Simulation summary

At the PBEsol+SOC level, HfTiMoPt in #99 shows an average DOS within approximately ±0.2 eV of the Fermi level of 0.720 states/eV per atom.
According to PET-OMat-S (machine-learned potential), triiron aluminide in #225 (+2.4% biaxial strain in the (111) plane) (remark: without LO-TO splitting) has an ω<sub>max</sub>(Γ) of 353 cm⁻¹.
According to GGA-PBEsol, B<sub>7</sub>P<sub>2</sub>Bi<sub>3</sub>Sb<sub>2</sub> in #160 (at 5 GPa) has a calculated bandgap energy of 0.00 eV.
According to GAM, Cd<sub>2</sub>GeSiN<sub>4</sub> in #82 has a formation energy per atom of -0.02 eV per atom.
According to PBEsol+SOC, gadolinium niobate in #13 has a largest on-site spin moment of 6.741 μB and a largest single-atom μ<sub>orb</sub> (magnitude) of 0.015 μB.
According to GGA-PBEsol, ScGaAl<sub>2</sub>N<sub>4</sub> in #25 (+2% biaxial strain in the (001) plane) has a static ε<sub>r</sub> of 10.6.
According to PET-OMat-S (machine-learned potential), In<sub>2</sub>AlGaS<sub>4</sub> in #1 has a wavenumber of the lowest-lying optical phonon at the Brillouin zone centre (negative if imaginary) of 15.26 cm⁻¹.
At the PBEsol+SOC level, TaNbCo<sub>4</sub>Al<sub>6</sub> in #139 (on the lattice of TaNbRh4Al6) shows an average DOS within approximately ±0.4 eV of the Fermi level of 0.574 states/eV per atom, a largest on-site spin moment of 0.244 μB and a largest single-atom μ<sub>orb</sub> (magnitude) of 0.010 μB.
According to r²SCAN, Cd<sub>3</sub>HgTe<sub>4</sub> in #38 has a formation energy per atom of -0.43 eV per atom.
According to GGA-PBEsol, Ti<sub>2</sub>NbV<sub>2</sub>Fe in #12 has a volume of 14.7 Å³ per atom.
According to GGA-PBEsol, CaZn4SeTe4 in Imm2 has a calculated bandgap energy of 1.04 eV.
According to GGA-PBEsol, NbZn<sub>2</sub>Ga in #123 has a B<sub>0</sub> of 143 GPa.
According to MACE-MPA-0 (machine-learned potential), CaCu<sub>4</sub>Tl in #216 has an aggregate compressional wave velocity V<sub>P</sub> of 3.668 km s⁻¹, a transverse acoustic velocity v<sub>T</sub> in polycrystalline form of 1.937 km s⁻¹ and a θ<sub>D</sub>^el of 253.8 K.
At the HISS level, Sr<sub>4</sub>Au<sub>2</sub>AsP in #10 shows a volume of 32.7 Å³ per atom.
According to GGA-PBEsol, LaCo<sub>2</sub>Al in #166 (remark: doubtful: it relaxed to a cell whose proportions differ from the given one's by over 8%) has a wavenumber of the lowest-lying optical phonon at the Brillouin zone centre (negative if imaginary) of 84.07 cm⁻¹.
According to GGA-PBEsol, Zn<sub>3</sub>Ag<sub>5</sub>Al<sub>4</sub> in #8 has a volume of 15.5 Å³ per atom.
According to r²SCAN, NbTiN in P4/nmm has an out-of-plane (c-axis) ρλ product of 88.36 10⁻¹⁶ Ω m².
According to r²SCAN, Cs<sub>2</sub>HgSe in #225 has a wavenumber of the lowest-lying optical phonon at the Brillouin zone centre (negative if imaginary) of 39.71 cm⁻¹.
At the GGA-PBEsol level, Na<sub>2</sub>LiZr<sub>3</sub>Rh<sub>3</sub>Sn<sub>3</sub> in #44 shows a formation energy per atom of -0.56 eV per atom.
According to DFT-LDA, PtZnSi in F-43m has an average DOS within approximately ±0.2 eV of the Fermi level of 0.376 states/eV per atom and an average v<sub>F</sub> of 10.33 10⁵ m/s.
According to HSE06@PBE, cadmium diarsenide in #98 (at 3 GPa) has a calculated bandgap energy of 0.84 eV. Experiment gives CdAs2 (I4122) at ambient pressure a band gap of 1.0 eV (298 K).
At the GGA-PBEsol level, Nb<sub>2</sub>AsP in #26 shows a volume of 16.7 Å³ per atom.
At the r²SCAN level, Ni<sub>2</sub>Au in #227 shows a volume of 12.6 Å³ per atom.
At the r²SCAN level, Cd<sub>4</sub>SSe<sub>3</sub> in #31 (at 3 GPa) shows a wavenumber of the lowest-lying optical phonon at the Brillouin zone centre (negative if imaginary) of 27.49 cm⁻¹.
At the HSE03 level, Hf<sub>3</sub>Si<sub>2</sub> in #127 (-1% biaxial strain in the (110) plane) shows a calculated bandgap energy of 0.00 eV.
At the GGA-PBEsol level, KBe<sub>4</sub>As<sub>3</sub> in #123 shows a formation energy per atom of -0.25 eV per atom.
According to TASK, Ba<sub>3</sub>SrTaNbSe<sub>9</sub> in #156 has an electron effective mass m* of 0.40 m0.
At the rVV10 level, AsCl2Br in P1 shows a calculated E<sub>g</sub>^dir of 2.289 eV.
According to r²SCAN, TiTaWRu<sub>3</sub> in #156 has a volume of 15.0 Å³ per atom.
According to AM05, BaGeSi in P-6m2 has a formation energy per atom of -0.42 eV per atom.
According to DFT-LDA, Rb<sub>2</sub>BeO<sub>2</sub> in #139 has a reciprocal of the direction-averaged inverse hole effective mass of 1.871 m0.
According to DD-RSH-CAM, arsenic dioxide in #15 has a calculated bandgap energy of 4.22 eV.